When Sn on In's site with added F near the interface of amorphous HfO2 on amorphous In2O3 (0.3 Å into the amorphous In2O3 from interface 1) is calculated with hybrid DFT (HSE06) (remark: one site in one model; a metastable level; the glass itself may hold the carrier; includes a wider rearrangement of the stack; involves a charge at which the stack's own anions bond to each other; this method missed its lab check), the (+2/+1) charge transition level above the a-In2O3 VBM is 1.50 eV. We ran binary-encounter-Bethe (BEB) theory on Hartree-Fock orbitals with an ωB97M-V threshold on gaseous ZrPh(OMe)3 (name: trimethoxo(phenyl)zirconium) (remark: not checked against measurements) and found that its rate coefficient for ionization by electron impact (Maxwell–Boltzmann distribution, k_BT_e = 2 eV) is 9.6e-16 m³/s, its rate coefficient for ionization by electron impact (Maxwell–Boltzmann distribution, k_BT_e = 3 eV) is 6.6e-15 m³/s, its rate coefficient for ionization by electron impact (Maxwell–Boltzmann distribution, k_BT_e = 5 eV) is 3.9e-14 m³/s and its rate coefficient for ionization by electron impact (Maxwell–Boltzmann distribution, k_BT_e = 10 eV) is 2e-13 m³/s. When (CH3)3CNH2* → CH3C(CH2)(CH3)NH2* + H* on Ru(0001) at a MeCp precoverage of 1.9 nm⁻² (surface cell area 1.59 nm²) is calculated with RPBE//rev-vdW-DF2 (remark: the clean surface's cell may differ in width), the coverage-induced shift of the transition-state energy from its clean-surface value, both relative to the gas phase is 0.64 eV. When the (N_{O}–Sc_{Hf}) defect complex in monoclinic hafnium oxide (charge -1, spin 1/2, on the O site with 4 Hf at a mean 2.20 Å, about C1 symmetry, nucleus: O with 4 Hf at 2.12 to 2.29 Å, 2.61 Å from the atom with the most spin) is calculated with DD-PBE0 on HSE06 geometries (remark: this charge is never the stable one), the ¹⁷O A_iso is -10.5 MHz, the anisotropic part b of the ¹⁷O hyperfine interaction (A∥ = a_iso + 2b) is -4.35 MHz and the Voronoi atomic spin population ρ is 0.024 electrons. When an O vacancy with added H near the interface of amorphous Al2O3 on bixbyite In2O3(001) (5.2 Å into the amorphous Al2O3 from interface 1) is calculated with hybrid DFT (HSE06) (remark: one site in one model; the defect moves or rebonds away from this site; a lower structure may be missing; the passivant doesn't stay bonded at the defect; includes a wider rearrangement of the stack; not checked against measurements), the Eb(H) (isolated-atom reference, EF = EV of bixbyite In2O3, positive if bound) is 5.72 eV, the binding energy relative to an isolated H atom with the Fermi level at midgap of bixbyite In2O3 (positive = bound) is 4.41 eV and the energy cost of removing the bound H as a free atom with EF at the conduction band edge of bixbyite-phase In2O3 is 3.11 eV. When FE Hf0.5Zr0.5O2(111) (Pca2_1) between (111)-oriented iridium plates with no voltage across them (6 cation planes thick, ordered alloy, fcc Ir strained to fit the film, abrupt single-domain model, polarization counted from cubic fluorite, with 1/2 O removed and 1/2 N added for each outermost cation at its top interface, polarized away from the top interface) is calculated with PBEsol with a finer k-mesh on r2SCAN+rVV10 geometries (remark: not checked against measurements; includes any change in the interface's reconstruction), the energy change from the stoichiometric interface (relative to O2 and N2 at 0 K, uncorrected) is 2.41 eV per O replaced. When the Fe_{Ge} defect in rutile germanium dioxide (P42/mnm, tetragonal) (charge 0, spin 1, about D2h symmetry, nucleus: O with 3 Ge at 1.87 to 1.93 Å, 4.31 Å from the atom with the most spin, mean of 2 alike) is calculated with r2SCAN on HSE06 geometries, the quadrupolar coupling constant χ of oxygen-17 is 8.04 MHz and the Voronoi atomic spin population ρ is -0.002 electrons. We ran ωB97M-V//ωB97X-D3(BJ) on the gas-phase dissociative electron attachment e⁻ + NbCl4(OSiMe3) → NbCl4⁻ + OSiMe3 (remark: not checked against measurements) and found that its thermodynamic threshold energy at 0 K is 1.27 eV. When the Ce_{Dy} defect in cubic dysprosium oxide (substitutional site 8a, coordination number 6 with O ligands, mean bond length at the site 2.28 Å) is calculated with DD-RSH-CAM (remark: not checked against measurements), the emission FWHM at 300 K for hole capture in charge state 0 is 0.78 eV. We ran r2SCAN molecular dynamics on the recoil ejection of TiCl3 from the surface of Cl/TiN(100) at a coverage of 16.8 atoms/nm² on the initially bare surface (single trajectory, recoil energy 2.662 eV, whole TiCl3 group kicked along the outward surface normal, 3 Ti–Cl bonds to the surface, group's Ti atom 1.69 Å below the topmost atom, 0.71 nm² cell, 0 K) (remark: may be off, as the trajectory didn't conserve energy well) and found that its peak force opposing TiCl3 ejection is 2.11 eV/Å, its Δz(TiCl3) at peak force is 0.610 angstrom, its emission angle θ with respect to the surface normal as the TiCl3 comes clear is 30 degrees, its in-plane COM kinetic energy of the outgoing TiCl3 as it escapes the surface is 0.07 eV, its rotation-vibration kinetic energy of the TiCl3 fragment as it breaks free of the surface is 0.20 eV and its Ek(slab) when the TiCl3 gets clear of the surface is 0.35 eV. When a single Ir adatom at a B step (with a triangular microfacet) of Re(0001) is calculated with RPBE (remark: the same calculation in r2SCAN+rVV10 missed its lab check on barriers), the activation energy for adatom hopping on the upper terrace is 0.597 eV, the ledge diffusion barrier, hopping at the foot of the step is 0.713 eV, the E_hop for descent over the step (from the upper edge) is 0.451 eV, the EES (hopping), descent saddle relative to terrace saddle is -0.038 eV, the Ea for step descent by exchange (initial state at the upper step edge) is 0.565 eV and the step-edge (Ehrlich–Schwoebel) barrier for interlayer exchange, descent saddle minus terrace saddle is 0.076 eV. When an O atom (neighbours Ga at 1.88 Å (which has 5 O), In at 2.19 Å (6 O), In at 2.22 Å (6 O), In at 2.29 Å (6 O)) in amorphous InGaZnO_x (In/Ga/Zn molar ratio 2/1/3) (undefected host, quenched structure no. 5, broadening width 1 eV, energies corrected to reproduce the experimental peak in ZnO) is calculated with r2SCAN with half a core hole (remark: such values missed their lab check; a learned potential made the glass), the O K-edge absorption onset at a cross section of 0.25 Mb is 531.92 eV, the O K-edge absorption centroid position in the 528–548 eV window is 538.82 eV, the photon energy of the 1st of 3 absorption maxima at the oxygen K edge is 534.3 eV, the E_peak (O K-edge XAS, 2nd of 3 peaks) is 537.1 eV and the energy of the 3rd of 3 peaks in the O K-edge XAS spectrum is 540.2 eV. We ran LAK on r2SCAN geometries on an O atom (bonded to 3 In and 1 Zn; 3.48 Å from the defect) at interstitial H (charge +1; as a hydroxyl; nearest metals Zn at 2.4 Å, Zn at 2.5 Å, In at 2.6 Å, In at 2.9 Å and Zn at 2.9 Å) in amorphous oxide of In and Zn in the atomic ratio 1:3 (remark: such values missed their lab check; a learned potential made the glass; includes a lasting rearrangement of the glass) and found that its ¹⁷O NMR quadrupolar coupling parameter C_Q is 2.19 MHz. We ran hybrid DFT (HSE06) on near-interfacial V_O defect with one H atom added, a-HfO2 on a-SiO2 (in the amorphous SiO2, 5.5 Å away from interface 1) (remark: one site in one model; the passivant doesn't stay bonded at the defect) and found that its M_tot (spin) for charge state +2 is 1 μB, its minimum bond length at the H atom (H–O bond), charge state +2 is 1.000 angstrom, its atomic charge of H in the intrinsic atomic orbital basis, charge state +2 is 0.42 e and its maximum Hirshfeld spin moment on a single atom (Si), charge state +2 is 0.62 μB. When the gas-phase reaction Si(OCH3)3(CH2CH2CH3) + cyclo[NHSiH2NHSiH2] → Si(OCH3)2(CH2CH2CH3)(NHSiH2NHSiH2OCH3) (second reactant: a molecular model of a silazane ring of two Si; surface modeled: silicon nitride) is calculated with ωB97M-V//ωB97X-D3(BJ) (remark: not checked against measurements; a structure keeps a stray imaginary mode), the H(products) − H(reactants) at 298 K is -116.2 kJ mol⁻¹, the free enthalpy of reaction ΔrG at 100 °C and 1 bar is -52.1 kJ mol⁻¹, the free enthalpy of reaction ΔrG at 200 °C and 1 bar is -33.6 kJ mol⁻¹, the free enthalpy of reaction ΔrG at 300 °C and 1 bar is -15.1 kJ mol⁻¹ and the free enthalpy of reaction ΔrG at 400 °C and 1 bar is 3.4 kJ mol⁻¹. When a Zn atom (bonded to 3 O; to 4 O without the defect; 3.47 Å from the defect) at an O vacancy (charge 0; the missing O was bonded to 2 In and 1 Ga; nearest metals In at 1.4 Å, Ga at 1.8 Å, In at 2.9 Å, In at 3.3 Å and Zn at 3.5 Å) in amorphous InGaZnO_x (In/Ga/Zn molar ratio 3/1/1) is calculated with DFT (r2SCAN) (remark: such values missed their lab check; a learned potential made the glass; includes a lasting rearrangement of the glass), the ⁶⁷Zn C_Q is 45.3 MHz and the η (EFG) is 0.41. We ran RPBE//rev-vdW-DF2 on the reaction SiO* → O* + Si* on Si-terminated tetragonal MoSi2(112) precovered with 14.5 O per nm² (1.24 nm² cell) (remark: not checked against measurements; the surface itself rearranges; the layer rearranges into a higher form than its reference, and a lower one may exist; the layer has a lower arrangement that the search missed; may include a further rebuilding of the surface) and found that its reaction energy for separately adsorbed reactants and products is 0.24 eV. When the reaction GeCl2(g) → GeCl2* (addition to dangling bonds; the Ge atom bridges the two sites) at two bonded surface atoms (bare Ge and bare Ge) on H/Ge(110) surface, H-covered everywhere but the reaction site (1.36 nm² surface cell) is calculated with transition-state theory on HSE06-D3(BJ)//r2SCAN+rVV10 with a ωB97M-V cluster correction (remark: r2SCAN+rVV10 missed its lab check on barriers; a barrierless path may exist; a lower path may exist), the log10 r (r in s⁻¹ per free site), from the gas phase at 1 Torr and 500 °C is 4.2, the log10 of the rate constant in s⁻¹ from the adsorbed state at 300 °C is 10.2, the log10 of the rate constant in s⁻¹ from the adsorbed state at 400 °C is 10.5 and the log10 of the rate constant in s⁻¹ from the adsorbed state at 500 °C is 10.7. When the reaction Ge-S + HBr → Ge-Br + H-S of one molecule with one Ge-S bond in a-GeS2 (for one 2.35 Å Ge–S bond chosen for its low-energy transition state, attacked Ge coordinated by 2 S, leaving S by 2 Ge, Ge–S–Ge angle 83°) is calculated with r2SCAN on r2SCAN+rVV10 geometries (remark: barely checked against measurements; a learned potential made the glass; probably about 0.2 eV too low, to judge by coupled cluster on molecules; next to no barrier is left with zero-point energy), the reaction barrier measured from the molecule's most stable state beside the bond is 0.03 eV. We ran hybrid DFT (HSE06) on the (Li_{Zn}–Mg_{Zn}) defect complex in wurtzite zinc oxide (charge 0, spin 1/2, about Cs symmetry, nucleus: Li with 3 O at 1.88 to 1.89 Å, part of the defect, 2.5 Å from the atom with the most spin) and found that its ⁷Li principal hyperfine coupling constant of smallest magnitude is -0.57 MHz, its ⁷Li A-tensor eigenvalue with the second-largest absolute value is -5.97 MHz and its ⁷Li A-tensor eigenvalue with the largest absolute value is -6.01 MHz. When an unsupported 6-cation-layer Hf0.5Zr0.5O2 (101) slab cleaved from the tetragonal P42/nmc phase (orientation referred to a 3.6 × 3.6 × 5.2 Å cell, alternate Hf and Zr planes, clean slab, 1 Mg replacing Hf and 1 O vacancy per 45 Å² lateral cell, dopants in the second cation plane) is calculated with one-shot HSE06 on r2SCAN+rVV10 orbitals and geometries (remark: not checked against measurements; the doped film is only metastable), the E_sol(Mg), rock-salt MgO consumed, monoclinic HfO2 released is -0.118 eV per Mg. When a dangling bond of N3≡Ga• type near the SiO2 interface with both polar faces of GaN (0.7 Å into the GaN from interface 1, the Ga face, (0001), of GaN against SiO2, total charge 0, reaction: among the atoms of Ga-F + H2O, a step that breaks Ga-F, Ga-O and Ga-O and forms Ga-O, Ga-O and Ga-F) is calculated with HISS (remark: one path at one site in one model; a more direct path may be much lower; not checked against measurements), the transition-state energy relative to the isolated neutral passivated site and gas-phase H2O is 0.18 eV. When the gas-phase abstraction SiH3N(CH3)2 + CF3 → SiH3N(CH2)(CH3) + CHF3 is calculated with PBE0-D3(BJ)//ωB97X-D3(BJ), the H(products) − H(reactants) at 298 K is -56.2 kJ mol⁻¹. When the (Ge_{Zr}–Si_{Zr}) defect complex in monoclinic zirconia (charge 0, C1 symmetry, local vibrational mode: the 2nd highest of 2, mainly a stretch of O-Si) is calculated with RPBE at r2SCAN's lattice (remark: its lab check passed, but had no case like this), the harmonic frequency is 849 1/cm.